DFT results

formula, space group, system, functional, remark, result
hexagonal AgScGe, #189, -, r²SCAN, -, average volume per atom 18.4 Å3/atom
tetragonal Bi2SnLa4(101), #122, -, GGA-PBEsol, -, surface energy σ 0.90 J/m²
orthorhombic HfSbTe, #71, -, r²SCAN, -, heat of formation -0.73 eV atom⁻¹
triclinic KSnSO4F, #2, -, HSE, -, computed band gap 4.80 eV
Li2NiMn(PO4)2, P21/m, (010) surface, r²SCAN+U, -, surface energy σ 0.81 J/m²
monoclinic Ti5HfN4, #12, -, r²SCAN, -, calculated density 6.68 g/cc; formation energy ΔEcp relative to the most competing phases 78 meV/atom; cohesive energy (E_coh) 6.49 eV atom⁻¹; DOS(EF) 0.51 per eV per atom
monoclinic Cd2As3I, #15, -, r²SCAN, -, "r2SCAN-BTE κl ∥ a at room temperature 1.60 W/m-K; b-axis lattice thermal conductivity at room temperature from the Boltzmann transport equation with r2SCAN 1.47 W/m-K; c-axis phonon thermal conductivity κph at room temperature (Boltzmann transport equation, r²SCAN meta-GGA) 1.54 W/m-K; phonon MFP at 50% of cumulative κL at room temperature from the Boltzmann transport equation with r2SCAN 57.0 nm; isotropic average of the lattice thermal conductivity tensor at room temperature without isotopic disorder (phonon Boltzmann equation, r2SCAN meta-GGA) 1.51 W/m-K; four-phonon contribution to the total scattering rate of heat-carrying phonons at room temperature (BTE, r2SCAN) 16.2 %"
monoclinic TmSeO3F, #14, -, HSE, 4f levels left out, computed lowest direct bandgap 6.01 eV; computed Eg^SOC 5.80 eV